First-principles data

Pb3BiNiNb3O13 (Pc) by HSE06 hybrid DFT → calculated bandgap energy 1.9 eV